## Np₃AgTl₄O₁₂ (Im-3m)
r²SCAN+U results
magnetic moment per atom: 0.00 μB per atom

## NiCu₂Ba₂F₁₂ (P-1)
r²SCAN+U results
magnetic moment per atom: 0.12 μB per atom

## Tl2Ce2US6 (C2/m)
r²SCAN+rVV10 results
magnetic moment per atom: 0.00 μB per atom

## Pd₂MnTe₂ (Ibam)
r2SCAN results
magnetic moment per atom: 0.00 μB per atom

## TlNa₃F₇ (Cm)
r2SCAN results
magnetic moment per atom: 0.09 μB per atom

## C15 Ru₂Pu
r2SCAN results
magnetic moment per atom: 1.12 μB per atom

## InRhCe (P-62m)
r2SCAN results
magnetic moment per atom: 0.31 μB per atom

## Mn₆SbO₁₂ (R-3)
r²SCAN+U results
magnetic moment per atom: 1.21 μB per atom

## FeSr₂BaO₅ (Immm)
r²SCAN+U results
magnetic moment per atom: 0.44 μB per atom

## VEuCsS₄ (P2₁/m)
r²SCAN+rVV10 results
magnetic moment per atom: 1.00 μB per atom

## Au₂FeF₈ (P2₁/c)
r²SCAN+U results
magnetic moment per atom: 0.36 μB per atom

## MnFrAs (P4/nmm)
r²SCAN+rVV10 results
magnetic moment per atom: 0.00 μB per atom

## Cs2FeMoS4 (Fddd)
r²SCAN+rVV10 results
magnetic moment per atom: 0.25 μB per atom

## TaPtBaO₆ (P312)
r2SCAN results
magnetic moment per atom: 0.11 μB per atom

## CoV₆Si (Pm-3)
r2SCAN results
magnetic moment per atom: 0.00 μB per atom

## NiK₂O₂ (I4/mmm)
r²SCAN+U results
magnetic moment per atom: 0.00 μB per atom

## InPtPd₁₄ (Amm2)
r2SCAN results
magnetic moment per atom: 0.26 μB per atom

## ScBi₂SrO₆ (R3)
r2SCAN results
magnetic moment per atom: 0.10 μB per atom

## PbPaWO6 (P-31c)
r2SCAN results
magnetic moment per atom: 0.11 μB per atom

## Bi2FeTiO6 (P1)
r²SCAN+U results
magnetic moment per atom: 0.00 μB per atom

## PtMgCa₂O₆ (C2/m)
r2SCAN results
magnetic moment per atom: 0.20 μB per atom

## Zn₂Au₂Mn (C2/m)
r2SCAN results
magnetic moment per atom: 0.00 μB per atom

## ZnCa₆Si₂ (Immm)
r2SCAN results
magnetic moment per atom: 0.12 μB per atom

## Ce₃LaNa₄S₈ (R-3m)
r2SCAN results
magnetic moment per atom: 0.06 μB per atom

## RhMn₂N (R3m)
r2SCAN results
magnetic moment per atom: 0.00 μB per atom

## PuHO (P4/nmm)
r2SCAN results
magnetic moment per atom: 0.00 μB per atom

## TaAgBa₂O₆ (Fm-3m)
r2SCAN results
magnetic moment per atom: 0.00 μB per atom

## PtNiCo₁₄ (Amm2)
r2SCAN results
magnetic moment per atom: 1.63 μB per atom

## Cr₂P₃TeO₁₂ (Cc)
r²SCAN+U results
magnetic moment per atom: 0.06 μB per atom

## SnEuBa (Pnma)
r2SCAN results
magnetic moment per atom: 0.00 μB per atom

## InMnLaTe₃ (Cmcm)
r²SCAN+rVV10 results
magnetic moment per atom: 0.00 μB per atom

## YV2Ru2 (I4/mmm)
r2SCAN results
magnetic moment per atom: 0.00 μB per atom